{"compound": "trigonal ordered Mg₀.₂₅Zn₀.₇₅O", "space_group": "P3m1", "system": "+0.8% biaxial strain in the (0001) plane", "method": "GGA-PBEsol", "hole mass (harmonic mean over directions) [m_e]": 0.615, "energy relative to the unstrained cell [meV/atom]": 0.935, "mean in-plane stress, positive in tension [GPa]": 1.676}
{"compound": "rhombohedral CdCl₂", "space_group": "R3̄m", "system": "+3% biaxial strain in the (0001) plane, other dimensions held", "method": "PBE+D3(BJ)", "remark": "doubtful", "hole mass (harmonic mean over directions) [m_e]": 1.593}
{"compound": "Lu2ScInN4", "space_group": "I-4m2", "method": "GGA-PBE", "hole mass (harmonic mean over directions) [m_e]": 0.341}
{"compound": "cubic PbHfO₃", "space_group": "Pm3̄m", "method": "GGA-PBE", "remark": "doubtful", "hole mass (harmonic mean over directions) [m_e]": 1.637}
{"compound": "orthorhombic SrCdS₂O₈", "space_group": "Amm2", "method": "GGA-PBEsol", "remark": "doubtful", "hole mass (harmonic mean over directions) [m_e]": 3.784}
{"compound": "monoclinic GeCSi₂O₈", "space_group": "C2", "method": "MS2", "hole mass (harmonic mean over directions) [m_e]": 2.542}
{"compound": "rhombohedral PbCdSe₂", "space_group": "R3m", "method": "rev-vdW-DF2", "hole mass (harmonic mean over directions) [m_e]": 0.808}
{"compound": "SrH4O3", "space_group": "Pmc21", "system": "-0.8% biaxial strain in the (100) plane", "method": "PBE+D3(BJ)", "remark": "doubtful", "hole mass (harmonic mean over directions) [m_e]": 3.008}
{"compound": "SnSi3O8", "space_group": "P3", "method": "GGA-PBEsol", "remark": "doubtful", "hole mass (harmonic mean over directions) [m_e]": 2.384}
{"compound": "Ge2NPO", "space_group": "Cc", "system": "+2.4% biaxial strain in the (001) plane", "method": "GGA-PBEsol", "remark": "doubtful", "hole mass (harmonic mean over directions) [m_e]": 1.817}
{"compound": "monoclinic ordered GeS₀.₂₅Se₀.₂₅Te₀.₅", "space_group": "Pm", "system": "+3.38% shear strain between [100] and [010]", "method": "rev-vdW-DF2", "remark": "doubtful: the gap is so narrow that the bands may be inverted", "hole mass (harmonic mean over directions) [m_e]": 0.192}
{"compound": "orthorhombic ordered Sn₀.₅Si₀.₅O₂", "space_group": "Pmma", "system": "at 3 GPa", "method": "r²SCAN", "remark": "doubtful", "hole mass (harmonic mean over directions) [m_e]": 1.596}
{"compound": "Ca3Zn2CdS3Se3", "space_group": "P31m", "method": "r²SCAN", "remark": "doubtful", "hole mass (harmonic mean over directions) [m_e]": 0.421}
{"compound": "trigonal ordered Mg₂Ge₀.₅Si₀.₅O₄", "space_group": "P3m1", "system": "-0.8% uniaxial strain along [0001]", "method": "r²SCAN", "hole mass (harmonic mean over directions) [m_e]": 3.697, "energy relative to the unstrained cell [meV/atom]": 0.765, "uniaxial stress, positive in tension [GPa]": -2.595}
{"compound": "trigonal MgGeN₂", "space_group": "P3m1", "method": "GGA-PBEsol", "remark": "doubtful: the gap is so narrow that the bands may be inverted", "hole mass (harmonic mean over directions) [m_e]": 0.329}
{"compound": "tetragonal ordered Cs₀.₅Rb₀.₅PbI₃", "space_group": "P4/mmm", "method": "GGA-PBEsol", "hole mass (harmonic mean over directions) [m_e]": 0.107}